DFT results

RPBE ΔSCF on r2SCAN+rVV10 geometries predicts that a surface Ru atom (bonded to 9 Ru, and to Cl of the adsorbate; level with the adsorbate-free surface's top heavy atom; one of 5 alike) beside reacted WOCl4 (split into Cl3OW (on Ru) and Cl (on Ru)) on bare Ru(0001) surface (0.99 nm⁻² coverage) (remark: its lab check passed, but had no case like this; other products may be lower) has a Ru 3d5/2 core-electron binding energy (CEBE) from E_F on a scale anchored to one measured line of 279.74 eV and a XPS chemical shift of Ru 3d5/2 from the substrate component of -0.26 eV.
RPBE ΔSCF on r2SCAN+rVV10 geometries predicts that a surface Ru atom (bonded to 6 Al and 4 Ru, and to O and C of the adsorbate; 0.1 Å above the adsorbate-free surface's top heavy atom; one of 4 alike) beside intact adsorbed Cr(CO)6 on bare RuAl(110) (coverage 1.00 per nm²) (remark: its lab check passed, but had no case like this; its calibration, in a metal, may not carry over; at best metastable, as a reacted form is lower) has a Ru 3d5/2 core-electron binding energy (CEBE) from E_F on a scale anchored to one measured line of 279.01 eV.